Computed values

Q: What does r2SCAN+rVV10 shifted to the HSE06 gap give for He (helium) (#225)?
A: The refractive index at long wavelengths is 1.02, the electronic permittivity is 1.04, the refractive index at 589 nm is 1.02, the Abbe number is 210, the onset of direct absorption at 1 per μm is 17.65 eV and the theoretical onset above band gap is 0.34 eV.

Q: What does r2SCAN+U shifted to the HSE06 gap give for FrNi(SeO₄)₂ (#2)?
A: The refractive index at long wavelengths is 1.91, the electronic permittivity is 3.66, the refractive index at 589 nm is 2.11, the birefringence at long wavelengths is 0.232, the birefringence at 589 nm is 0.431 and the onset of direct absorption at 1 per μm is 2.31 eV.

Task: estimate the r2SCAN shifted to the HSE06 gap result for Li2CuMgF6 (P1).
Answer: refractive index at long wavelengths 1.41, electronic permittivity 1.98, refractive index at 589 nm 1.41, birefringence at long wavelengths 0.036, birefringence at 589 nm 0.038 and Abbe number 100

Task: estimate the r2SCAN shifted to the HSE06 gap result for Sr₂ScO₃F (#129).
Answer: refractive index at long wavelengths 1.80, electronic permittivity 3.24, refractive index at 589 nm 1.83, birefringence at long wavelengths 0.000, birefringence at 589 nm 0.002 and Abbe number 43